1. paraguanajuatite (bismuth selenide), substitutional gadolinium impurity at the bismuth site: r2SCAN+rVV10 r_min(Gd–Se), charge state q = 0 2.88 Å, gadolinium displacement from the lattice site in the 0 charge state 0.10 Å